Compound	Space group	Method	Remark	Conduction-band effective mass [m₀]
francium cadmium iodide FrCdI<sub>3</sub>	C2/m	HISS+SOC	-	0.34
ScIn2AlN4	Pm	rSCAN	-	0.24
Au<sub>2</sub>N<sub>4</sub>SeTe	P1	r2SCAN+rVV10	-	0.78
Hf5S7Se3	Cm	r2SCAN+D3(BJ)	doubtful	0.58
AtH<sub>4</sub>N	P-43m	LDA	-	1.46
molybdenum zinc indium fluoride MoZnInF<sub>6</sub>	P312	PBEsol	-	0.91
BaSrPbV2O8	R3m	PBEsol	-	1.04
Li12As2BiP	Imm2	r2SCAN	-	0.29